Simulation summary

crystal & symmetry & case & theory & remark & result \\
\hline
cubic PtAl$_{2}$ (platinum dialuminide) & Fm$\bar{3}$m & carbon replacing platinum & PBEsol + defect scattering theory & not checked against measurements & residual resistivity in the dilute limit 12.9 μΩ cm per at.% \\
Cu + Ru system (two neutral atoms in free space) & - & lowest-energy state found, with respect to the isolated atoms & scalar-relativistic LDA & not checked against measurements & interaction energy (2.2 Å apart) -2.858 eV \\
C-type dysprosium(III) oxide & - & calcium replacing dysprosium, Wyckoff 8a site with 6 O neighbours, mean distance 2.28 Å, under the most favourable growth conditions, Δμ_Ca = -5.31 eV and Δμ_Dy = -7.83 eV relative to the elemental phases & r²SCAN with HSE06 band edges & the guest's 4f shell is frozen; not checked against measurements & formation energy with Fermi level at valence band top (charge +1) 1.71 eV; formation energy with Fermi level at valence band top (charge -1) 2.58 eV; formation energy with Fermi level in mid gap -0.15 eV \\
reconstruction of the clean β-phase Ga$_{2}$O$_{3}$ (010) face, after HCl adsorption (15.3 molecules nm⁻²) & - & removal of one surface atom as H2O(g), in-plane supercell area: 1.37 nm2 & r²SCAN+rVV10 & not checked against measurements; a rebuilt layer, which a real surface needn't reach; an upper bound & removal energy (at the easiest site found, with any ligands taken from the surface) 1.23 eV \\